- Nb2CSe2 in P-3m1, N substituting for C, 25% N: r²SCAN+D3(BJ) unit-cell edge length a 3.323 Å, c 8.995 Å, relative change in mean atomic volume -0.060 %